DFT results

RbBiMnF6 (P312)
functional: r²SCAN+U shifted to the HSE06 gap
refractive index at long wavelengths: 1.51
electronic permittivity: 2.29
refractive index at 589 nm: 1.53
birefringence at long wavelengths: 0.046
birefringence at 589 nm: 0.049
Abbe number: 40

Tl$_3$Al$_7$S$_{12}$ (P2$_1$, #4)
functional: r²SCAN shifted to the HSE06 gap
refractive index at long wavelengths: 2.21
electronic permittivity: 4.86
refractive index at 589 nm: 2.30
birefringence at long wavelengths: 0.038
birefringence at 589 nm: 0.046
Abbe number: 17

Ag$_2$PbPuBr$_8$ (P-1, #2)
functional: r²SCAN+rVV10 shifted to the HSE06 gap
refractive index at long wavelengths: 2.31
electronic permittivity: 5.35
refractive index at 589 nm: 2.15
birefringence at long wavelengths: 0.378
birefringence at 589 nm: 0.190
onset of direct absorption at 1 per μm: 0.95 eV

Cs$_4$PbU$_3$S$_{12}$ (Im-3m, #229)
functional: r²SCAN+rVV10 shifted to the HSE06 gap
refractive index at long wavelengths: 3.09
electronic permittivity: 9.56
refractive index at 589 nm: 2.89
onset of direct absorption at 1 per μm: 1.28 eV
calculated onset above band gap: 0.00 eV
onset of direct absorption at 10 per μm: 1.35 eV